half-Heusler TaFeSb in F-43m, no. 216 by DFT-r2SCAN → bulk elastic modulus 188 GPa
Mg2CdZnS4 in P3m1 by DFT-PBEsol → bulk elastic modulus 63 GPa
TiVWGe6 in P2, no. 3 by MACE-MPA-0 (machine-learned potential) → bulk elastic modulus 157 GPa
Y4AlGaN6 in Cm, no. 8 by SevenNet-l3i5 (machine-learned potential) → bulk elastic modulus 114 GPa
GaBP2 in P-6m2, no. 187 by rVV10 → bulk elastic modulus 50 GPa
CdC2Se2 in Pc, no. 7 by PET-OMAD-S (machine-learned potential) → bulk elastic modulus 63 GPa
MoTiCN in Pm, no. 6 by MACE-MPA-0 (machine-learned potential) → bulk elastic modulus 240 GPa
FeCoNiSi6 in Imm2 by SevenNet-l3i5 (machine-learned potential) → bulk elastic modulus 180 GPa
ordered Sn0.4375Ge0.125Si0.4375 in P3m1, no. 156 by PET-MAD-S 1.6 (machine-learned potential) → bulk elastic modulus 58 GPa
K2CdZnAs2 in P-6m2, no. 187 by DFT-PBEsol → bulk elastic modulus 31 GPa
ZrSe2 in Pca21, no. 29 by r2SCAN+D3(BJ) → bulk elastic modulus 81 GPa
HfS2 in P-3m1, on the lattice of HfSe2 by optB88-vdW → bulk elastic modulus 15 GPa [expt.: unstrained HfS2 (P-3m1): bulk modulus 31.9 GPa]